Calculated properties

Q: What does r2SCAN on HSE06 geometries give for Ag on Zn's site next to N on O's site in wurtzite ZnO (P63mc) (charge 0, spin 1, about C1 symmetry, nucleus: Zn with 3 O at 1.95 Å and 1 N at 2.08 Å, 2.08 Å from the atom with the most spin) (remark: the ground state is unsure)?
A: The ⁶⁷Zn quadrupolar coupling constant C_Q is 21.7 MHz and the local spin population from Voronoi analysis is 0.054 electrons.

Q: What does r2SCAN on HSE06 geometries give for Mg on Zn's site next to W on In's site in InGaZnO4 (P2/m) (Ga and Zn ordered in rows, charge +2, spin 1/2, on the In site with 6 O at a mean 2.19 Å, about C1 symmetry, nucleus: Zn with 4 O at 1.96 to 2.06 Å, 3.57 Å from the atom with the most spin) (remark: sensitive to the k-mesh)?
A: The ⁶⁷Zn quadrupolar coupling constant C_Q is 9.54 MHz and the local spin population from Voronoi analysis is 0.002 electrons.